Simulation summary

formula & space group & functional & result \\
\hline
Hf2TiAl & Pmma & r²SCAN & Drude plasma frequency 3.00 eV; square root of the mean-square Fermi velocity 3.51 ×10⁵ m/s; figure of merit ρ0λ 21.0 ×10⁻¹⁶ Ω m²; smallest intraband plasma frequency 1.98 eV; maximum plasma frequency 4.29 eV; figure of merit ρλ along the optimal transport axis 11.8 ×10⁻¹⁶ Ω m² \\
Ba2ZnSi3 & Fmmm & r²SCAN & Drude plasma frequency 2.62 eV; square root of the mean-square Fermi velocity 3.65 ×10⁵ m/s; figure of merit ρ0λ 28.2 ×10⁻¹⁶ Ω m²; smallest intraband plasma frequency 1.54 eV; maximum plasma frequency 3.19 eV; figure of merit ρλ along the optimal transport axis 19.7 ×10⁻¹⁶ Ω m² \\
Sc2BiO & P4/nmm & r²SCAN & Drude plasma frequency 3.31 eV; square root of the mean-square Fermi velocity 4.21 ×10⁵ m/s; figure of merit ρ0λ 19.7 ×10⁻¹⁶ Ω m²; smallest intraband plasma frequency 0.93 eV; maximum plasma frequency 4.00 eV; figure of merit ρλ along the optimal transport axis 13.5 ×10⁻¹⁶ Ω m² \\
LaNi2Ga & Pmma & r²SCAN & Drude plasma frequency 3.53 eV; square root of the mean-square Fermi velocity 4.11 ×10⁵ m/s; figure of merit ρ0λ 17.5 ×10⁻¹⁶ Ω m²; smallest intraband plasma frequency 3.16 eV; maximum plasma frequency 3.73 eV; figure of merit ρλ along the optimal transport axis 15.6 ×10⁻¹⁶ Ω m² \\
Sc2RhPd & Fm-3m & r²SCAN & Drude plasma frequency 5.85 eV; square root of the mean-square Fermi velocity 6.48 ×10⁵ m/s; figure of merit ρ0λ 9.66 ×10⁻¹⁶ Ω m² \\
Y3GaN2 & P6_3/mmc & r²SCAN & Drude plasma frequency 3.68 eV; square root of the mean-square Fermi velocity 5.28 ×10⁵ m/s; figure of merit ρ0λ 19.9 ×10⁻¹⁶ Ω m²; smallest intraband plasma frequency 1.14 eV; maximum plasma frequency 4.44 eV; figure of merit ρλ along the optimal transport axis 13.9 ×10⁻¹⁶ Ω m² \\
Sr3Ag2Ge4 & C2/m & r²SCAN & Drude plasma frequency 2.94 eV; square root of the mean-square Fermi velocity 4.41 ×10⁵ m/s; figure of merit ρ0λ 27.6 ×10⁻¹⁶ Ω m²; smallest intraband plasma frequency 1.74 eV; maximum plasma frequency 3.80 eV; figure of merit ρλ along the optimal transport axis 17.2 ×10⁻¹⁶ Ω m² \\
Ti12NiZn3 & P4/mmm & r²SCAN & Drude plasma frequency 1.82 eV; square root of the mean-square Fermi velocity 1.45 ×10⁵ m/s; figure of merit ρ0λ 24.4 ×10⁻¹⁶ Ω m²; smallest intraband plasma frequency 1.70 eV; maximum plasma frequency 1.87 eV; figure of merit ρλ along the optimal transport axis 23.1 ×10⁻¹⁶ Ω m² \\
VCo2Pt2 & Cmcm & r²SCAN & Drude plasma frequency 3.70 eV; square root of the mean-square Fermi velocity 3.30 ×10⁵ m/s; figure of merit ρ0λ 13.7 ×10⁻¹⁶ Ω m²; smallest intraband plasma frequency 2.66 eV; maximum plasma frequency 4.26 eV; figure of merit ρλ along the optimal transport axis 10.4 ×10⁻¹⁶ Ω m² \\
NbVRh6 & P4/mmm & r²SCAN & Drude plasma frequency 5.47 eV; square root of the mean-square Fermi velocity 5.66 ×10⁵ m/s; figure of merit ρ0λ 9.94 ×10⁻¹⁶ Ω m²; smallest intraband plasma frequency 5.27 eV; maximum plasma frequency 5.57 eV; figure of merit ρλ along the optimal transport axis 9.45 ×10⁻¹⁶ Ω m² \\
Y10RhAl3 & P63/mmc & r²SCAN & Drude plasma frequency 1.63 eV; square root of the mean-square Fermi velocity 1.71 ×10⁵ m/s; figure of merit ρ0λ 35.7 ×10⁻¹⁶ Ω m²; smallest intraband plasma frequency 1.11 eV; maximum plasma frequency 1.84 eV; figure of merit ρλ along the optimal transport axis 28.2 ×10⁻¹⁶ Ω m² \\
ordered SrNi2Ge0.5Si0.5 & P-3m1 & r²SCAN & Drude plasma frequency 5.38 eV; square root of the mean-square Fermi velocity 6.19 ×10⁵ m/s; figure of merit ρ0λ 10.9 ×10⁻¹⁶ Ω m²; smallest intraband plasma frequency 1.51 eV; maximum plasma frequency 6.50 eV; figure of merit ρλ along the optimal transport axis 7.51 ×10⁻¹⁶ Ω m² \\